Computed values

* Mg$_4$Pt$_2$GaGe (magnesium platinum gallium germanide) in P$\bar{6}$m2, (11$\bar{2}$0) surface, 6.5 Å film: r2SCAN specific surface energy 1.14 J m-2
* intermetallic FeRhNi$_2$ (100) in I4/mmm, 5.3 Å film: HSE06 (remark: doubtful: it includes the strain energy of another functional's geometry) specific surface energy 2.14 J m-2
* BaCuSi in P-6m2, (11-20) surface, 6.2 Å film: AM05 (remark: doubtful: it includes the strain energy of another functional's geometry) specific surface energy 0.87 J m-2
* NbTi2SiC4 in P3m1, (11-20) surface, 8.1 Å film: r2SCAN+SOC (remark: doubtful: it includes the strain energy of another functional's geometry) specific surface energy 1.96 J m-2
* YPt$_3$As (yttrium platinum arsenide) in I4mm, (100) surface, 6.0 Å film: HISS (remark: doubtful: it includes the strain energy of another functional's geometry) specific surface energy 1.55 J m-2
* NbWB (niobium tungsten boride) in Cmcm, (100) surface, 8.1 Å film: r2SCAN specific surface energy 4.16 J m-2
* intermetallic W$_3$Mo$_2$Ni (010) in Amm2, 4.8 Å film: PBEsol specific surface energy 3.47 J m-2
* Zr$_5$S$_2$ (zirconium sulfide) in C2/c, (001) surface, 15.9 Å film: MACE-MPA-0 (machine-learned potential) specific surface energy 1.40 J m-2
* intermetallic LaYPt$_2$ (010) in Amm2, 7.6 Å film: r2SCAN specific surface energy 1.22 J m-2
* GaAl$_2$B$_2$N$_5$ (010) in Imm2, 14.3 Å film: r2SCAN specific surface energy 3.00 J m-2
* Cs$_4$ZnAs$_2$ (cesium zinc arsenide) in R$\bar{3}$m, (11$\bar{2}$0) surface, 15.4 Å film: optB88-vdW (remark: doubtful: it includes the strain energy of another functional's geometry) specific surface energy 0.36 J m-2
* In$_3$Se$_2$ (indium selenide) in R$\bar{3}$m, (10$\bar{1}$1) surface, 10.5 Å film: HSE12 (remark: doubtful: it includes the strain energy of another functional's geometry) specific surface energy 0.41 J m-2
* NiAs-type NbS in P63/mmc, (10-10) surface, 8.5 Å film: HSE06 (remark: doubtful: it includes the strain energy of another functional's geometry) specific surface energy 0.99 J m-2
* intermetallic PtCu$_3$ (11$\bar{2}$0) in R$\bar{3}$m, 4.0 Å film: MACE-MPA-0 (machine-learned potential) specific surface energy 1.65 J m-2
* ScNi$_2$Sb (scandium nickel antimonide) in Fm$\bar{3}$m, (110) surface, 8.7 Å film: SevenNet-0 (machine-learned potential) specific surface energy 0.44 J m-2
* intermetallic NbWMo$_4$ (100) in Cmm2, 4.7 Å film: HSE06 (remark: doubtful: it includes the strain energy of another functional's geometry) specific surface energy 3.64 J m-2
* AuZnGe (gold zinc germanide) in F$\bar{4}$3m, (110) surface, 10.7 Å film: PBEsol specific surface energy 0.85 J m-2
* B$_2$NP (110) in Pmc2$_1$, 5.0 Å film: HSE12 (remark: doubtful: it includes the strain energy of another functional's geometry) specific surface energy -0.24 J m-2
* intermetallic Rh$_4$Pt (110) in I4/m, 8.5 Å film: r2SCAN specific surface energy 2.71 J m-2
* Ba$_2$BiNbO$_6$ (barium bismuth niobium oxide) in C2/m, (010) surface, 9.0 Å film: r2SCAN specific surface energy 0.85 J m-2
* CuH in P63mc, (11-20) surface, 4.2 Å film: PBEsol specific surface energy 0.72 J m-2
* AuAl in P4/nmm, (001) surface, 21.0 Å film: WC specific surface energy 1.03 J m-2
* Pb$_2$CdSTe$_2$ (11$\bar{2}$0) in P$\bar{3}$m1, 4.3 Å film: HSE06 specific surface energy 0.09 J m-2
* Ca$_5$LaN$_4$ (calcium lanthanum nitride) in C2/m, (010) surface, 3.6 Å film: PBEsol specific surface energy 0.81 J m-2